Simulation summary

amorphous InGaZnO4, Zn atom (bonded to 5 O; 2.96 Å from the defect) at interstitial H (charge +1; as a hydroxyl; nearest metals Zn at 2.3 Å, In at 2.5 Å, In at 2.6 Å, Ga at 2.8 Å and Zn at 3.0 Å) | r2SCAN meta-GGA (remark: not checked against measurements; a learned potential made the glass; without the cell's charged background, about 0.2 eV higher per unit of positive charge; with the core hole its sign may differ) | Zn 1s binding energy shift in the initial-state approximation, relative to the Zn mean in the pristine film 0.06 eV | defect-induced initial-state shift in the Zn 1s binding energy of the same atom 0.12 eV